DFT results

B3LYP gives lead-tin yellow type I (I4/mmm, no. 139) (at 3 GPa) a computed minimum direct band gap of 3.607 eV and a median photon energy of the optical transitions of 7.317 eV. rVV10 gives COS (R3m) (at 2 GPa) a frequency of the lowest Γ-point optical mode (negative values denote imaginary frequencies) of 141.2 cm^-1. HSE06 hybrid DFT predicts that K2BaIrO4 (I-4m2, no. 119) (+2% biaxial strain in the (001) plane) has a strain along the (001) plane normal of -1.075 %. DFT (PBEsol) predicts that Rh4NiAl5 (P4/mmm, no. 123) has an E_form of -1.00 eV atom⁻¹. DFT (PBEsol) predicts that MnPd2Co (I4/mmm) has an orbital magnetic moment μL of the most magnetic species of 0.009 Bohr magnetons. MACE-MPA-0 (machine-learned potential) predicts that La2CrCo3P4 (P-4m2, no. 115) has an E_form of -0.94 eV atom⁻¹. HSE06+D3(BJ) gives HfZrTi2Te8 (P2/m) (-2.25% uniaxial strain along [100]) a density of states N(E) averaged over approximately EF ± 0.4 eV of 0.246 states/eV per atom. EAM (force field) gives PdAu (R-3m, no. 166) (-3% biaxial strain in the (11-20) plane) a strain energy of 17.74 meV per atom and a half-trace of the in-plane stress tensor (compression negative) of -5.761 GPa.